Simulation summary

Within r2SCAN+U, the (10-1) face of double perovskite Ca2CoWO6 (terminated by O over O) is found to have an energy of filled surface states above the top of the valence band of 0.23 eV and a direction-averaged surface stress (tensile positive) of 0.2 N/m.
Within r2SCAN+rVV10, the (010) face of BaPdS2 (space group #63) (terminated by Ba over 2 S) is found to have an energy of filled surface states above the top of the valence band of 0.12 eV and a direction-averaged surface stress (tensile positive) of 0.7 N/m.
The (021) surface of SrV2O5 (space group Pmmn) (ending in O over O and V) was studied in r2SCAN+U, where its energy of filled surface states above the top of the valence band equals 0.76 eV, its lowest empty surface level below the bottom of the conduction band equals 0.27 eV and its direction-averaged surface stress (tensile positive) equals 0.4 N/m.
The (100) surface of Ca2Sb2S5 (space group P21/c) (ending in S over Ca) was studied in r2SCAN+rVV10, where its energy of filled surface states above the top of the valence band equals 0.12 eV and its direction-averaged surface stress (tensile positive) equals 0.5 N/m.
The (001) surface of Cs2CrH4F10 (space group P21/c) (ending in half a plane of F over H, half a plane of F and Cs) was studied in r2SCAN+U, where its energy of filled surface states above the top of the valence band equals 0.33 eV and its direction-averaged surface stress (tensile positive) equals 0.2 N/m.
The (101) face of caesium tetrathiomolybdate (space group #62) (terminated by 2 S over Cs) was studied in r2SCAN+rVV10, where its energy of filled surface states above the top of the valence band equals 0.46 eV and its direction-averaged surface stress (tensile positive) equals 0.0 N/m.
Within DFT (r2SCAN), the (021) face of Mg2Nb2O7 (space group #12) (terminated by O over O) is found to have an energy of filled surface states above the top of the valence band of 0.54 eV and a direction-averaged surface stress (tensile positive) of -0.4 N/m.
Within r2SCAN+rVV10, the (001) face of manganese selenogallate (space group #111) (terminated by half a plane of Mn over 2 Se) is found to have an energy of filled surface states above the top of the valence band of 0.54 eV and a direction-averaged surface stress (tensile positive) of -0.4 N/m.
Within DFT (r2SCAN), the (10-1) face of Ba2CaUO6 (space group #14) (terminated by O over O) is found to have an energy of filled surface states above the top of the valence band of 0.76 eV and a direction-averaged surface stress (tensile positive) of -0.3 N/m.
Within DFT (r2SCAN), the (100) surface of Al2GeO4F2 (space group Pnma) (ending in 2 O over O) is found to have an energy of filled surface states above the top of the valence band of 1.53 eV, a lowest empty surface level below the bottom of the conduction band of 0.36 eV and a direction-averaged surface stress (tensile positive) of 0.1 N/m.
Within DFT (r2SCAN), the (001) face of Rb2LiLa(BO3)2 (space group #14) (terminated by BO over Rb) is found to have an energy of filled surface states above the top of the valence band of 0.69 eV and a direction-averaged surface stress (tensile positive) of 0.3 N/m.
Within DFT (r2SCAN), the (10-14) face of ScInF6 (space group #148) (terminated by 2 F over ScInF2) is found to have an energy of filled surface states above the top of the valence band of 1.53 eV and a direction-averaged surface stress (tensile positive) of 0.0 N/m.